First-principles data

(11-20)-oriented Cd3Hg2SeTe4 surface in R3m, No. 160, 9.1 Å thin film by N12-SX -> electron affinity χ 3.71 eV
(11-20)-oriented BaNbO6Rh surface in P312, No. 149, 7.9 Å thin film by HISS -> electron affinity χ 5.38 eV
Ni8Si in I4/mmm by GGA-PBEsol -> density of states N(E) averaged over approximately E_F ± 0.4 eV 1.359 states/eV per atom, spin polarization near the Fermi level -27.25 %, maximum spin magnetic moment on a single atom 0.312 μ_B
BeMgSe2 in I-42d, No. 122, As substituting for Se, 1 of 16 replaced by HSE -> calculated maximum gap around the Fermi energy 1.924 eV, calculated HOMO-LUMO gap 1.083 eV, total magnetic moment per cell 1 μ_B, maximum spin magnetic moment on a single atom 0.337 μ_B
MnPRb in P4/nmm, No. 129 by r²SCAN (remark: doubtful) -> density of states N(E) averaged over approximately E_F ± 0.2 eV 0.666 states/eV per atom, spin polarization near the Fermi level -17.15 %
(0 0 1)-oriented Ge2Pt3Si2 surface in C2/m, No. 12, 10.0 Å thin film by r²SCAN -> surface energy γ 1.23 J m⁻²
Al3Ga2In2Sb7 in P1, No. 1, Si substituting for Sb (site 3 of 7), 1 of 14 replaced by PET-OMAD-S (machine-learned potential) -> substitutional energy 0.82 eV
YBiO4 in I41/amd by r2SCAN+rVV10 (remark: doubtful) -> hole conductivity effective mass (directional harmonic mean) 1.189 m0
Ga4Y3Zn4 in C2/m, No. 12, neutral O at an interstitial site, relative to the pure elements, supercell of 33 atoms by GGA-PBEsol -> formation energy E_f -3.45 eV
HfS2Se2Sn in P-3m1, No. 164 by r2SCAN+D3(BJ) -> unit-cell edge length a 3.703 angstrom, c-axis length 12.10 angstrom
NbVMn2 in P4/mmm by GGA-PBEsol -> density of states N(E) averaged over approximately E_F ± 0.4 eV 0.565 states/eV per atom
Zr2PtSi2Ge, (100) film, about 8 Å thick (on the ordered crystal's own axes), with Ti for the outermost Ge by HSE -> net magnetic moment μ 0.20 μB per atom